{"compound": "W2Mo2S7Se", "space_group": "P3m1, No. 156", "system": "+2% biaxial strain in the (0001) plane, other dimensions held", "method": "DFT (LDA)", "remark": "doubtful: the gap is so narrow that the bands may be inverted", "hole mass (harmonic mean over directions) [m_e]": 0.777}
{"compound": "In3GaSe4", "system": "isolated sheet, +4.8% uniaxial strain in its plane, at right angles to a shortest lattice vector", "method": "MS2", "electron affinity [eV]": 4.65}